Computed values

DFT (r2SCAN) predicts that RuTi₂Sr₃O₉ (space group P3̄m1) has a stiffness coefficient c11 of 331 GPa, a stiffness coefficient c12 of 120 GPa, a stiffness coefficient c13 of 124 GPa, a stiffness coefficient c33 of 327 GPa, a stiffness coefficient c44 of 114 GPa and a stiffness coefficient c14 of -10.7 GPa.
DFT (r2SCAN) gives In₃Cu₂Sr₃ (space group C2/m) a stiffness coefficient c46 of -1.8 GPa.
r²SCAN+U predicts that KFeMo2O8 (space group P-3m1) has a stiffness coefficient c11 of 111 GPa, a stiffness coefficient c12 of 50.1 GPa, a stiffness coefficient c13 of 16.1 GPa, a stiffness coefficient c33 of 40.2 GPa, a stiffness coefficient c44 of 18.0 GPa and a stiffness coefficient c14 of 2.1 GPa.
r²SCAN+U gives U₃NiO₁₀ (space group P1̄) a stiffness coefficient c44 of 68.9 GPa, a stiffness coefficient c55 of 69.7 GPa, a stiffness coefficient c66 of 78.1 GPa, a stiffness coefficient c14 of -12.9 GPa, a stiffness coefficient c15 of -5.9 GPa and a stiffness coefficient c16 of 2.4 GPa.
DFT (r2SCAN) predicts that Co₂FeNb (space group P4/mmm) has a stiffness coefficient c11 of 317 GPa, a stiffness coefficient c12 of 106 GPa, a stiffness coefficient c13 of 135 GPa, a stiffness coefficient c33 of 299 GPa, a stiffness coefficient c44 of 113 GPa and a stiffness coefficient c66 of 70.1 GPa.
DFT (r2SCAN) gives Ir₅V₃ (space group Amm2) a stiffness coefficient c44 of 154 GPa, a stiffness coefficient c55 of 140 GPa and a stiffness coefficient c66 of 151 GPa.
DFT (r2SCAN) gives Bi₂Zr₆Te (space group Amm2) a stiffness coefficient c11 of 157 GPa, a stiffness coefficient c12 of 72.3 GPa, a stiffness coefficient c13 of 85.3 GPa, a stiffness coefficient c22 of 163 GPa, a stiffness coefficient c23 of 103 GPa and a stiffness coefficient c33 of 136 GPa.
DFT (r2SCAN) predicts that In₂IrSm (space group Cmcm) has a stiffness coefficient c11 of 147 GPa, a stiffness coefficient c12 of 79.1 GPa, a stiffness coefficient c13 of 99.0 GPa, a stiffness coefficient c22 of 138 GPa, a stiffness coefficient c23 of 75.3 GPa and a stiffness coefficient c33 of 116 GPa.